Calculated properties

PET-OMat-S (machine-learned potential) run on LaCoIn2Bi [P4/mmm] finished: bulk elastic modulus = 57 GPa
WC run on Pb2SeS [R-3m], 1 + 1 superlattice finished: bulk elastic modulus = 61 GPa
PET-MAD-S 1.6 (machine-learned potential) run on SrInBi2 [P4/mmm] finished: bulk elastic modulus = 39 GPa
DFT (LDA) run on BaSrO2 [P-6m2], superlattice with 1/1 periodicity finished: bulk elastic modulus = 92 GPa
PET-MAD-S 1.6 (machine-learned potential) run on HfZrTi2Ge8 [Pmm2], superlattice with 1/1 periodicity finished: bulk elastic modulus = 105 GPa
PET-OMat-S (machine-learned potential) run on YScN2 [P4/mmm], superlattice with 3/3 periodicity finished: bulk elastic modulus = 167 GPa
MACE-MPA-0 (machine-learned potential) run on YLuTa2N4 [P-3m1], superlattice with 1/1 periodicity finished: bulk elastic modulus = 292 GPa
MACE-MPA-0 (machine-learned potential) run on Nb2Pd3Pt3 [Pmmm], superlattice with 1/1 periodicity finished: bulk elastic modulus = 235 GPa
BEEF-vdW run on Rb2SrCaAs2 [P-4m2] finished: bulk elastic modulus = 19 GPa
PET-OMat-S (machine-learned potential) run on Fe4MnCoPt2 [P-6m2], 1 + 1 superlattice finished: bulk elastic modulus = 214 GPa
MACE-MPA-0 (machine-learned potential) run on MgIrRuCoC [Pmmm], 1 + 1 superlattice finished: bulk elastic modulus = 210 GPa
PET-OMat-S (machine-learned potential) run on V2Cr2GaSnC2 [P3m1], superlattice with 1/1 periodicity finished: bulk elastic modulus = 141 GPa
MACE-MPA-0 (machine-learned potential) run on Cu2As2SeS [P21/c], 2 + 2 superlattice finished: bulk elastic modulus = 55 GPa
DFT-PBEsol run on Fe3Pd4Ni [I4/mmm] finished: bulk elastic modulus = 199 GPa
PET-MAD-S 1.6 (machine-learned potential) run on LaCuAuGaGe [P-4m2], superlattice with 2/2 periodicity finished: bulk elastic modulus = 90 GPa
PET-OMAD-S (machine-learned potential) run on HfZrTi2Ge2 [P4mm], superlattice with 1/1 periodicity finished: bulk elastic modulus = 120 GPa